Simulation summary

Q: What does OFR2 give for ScZr3N4 (space group Cmmm)?
A: The E_form is -2.06 eV/atom.